Computed values

the reaction Ir(CH2CHCHCH2)* + O* → Ir* + CH2CHCH(CH2)O* on Ir(100)
functional: rev-vdW-DF2
remark: this method missed its lab check; the saddle is only one stage's, and another may be higher; DFT didn't follow the whole path
transition-state energy relative to the separately adsorbed reactants: 1.75 eV

the reaction CH2CHCHCH* + O* → CH2CHCCH* + OH* on Rh(100)
functional: optB88-vdW//rev-vdW-DF2
remark: the same calculation in rev-vdW-DF2 missed its lab check
transition-state energy relative to the separately adsorbed reactants: 1.31 eV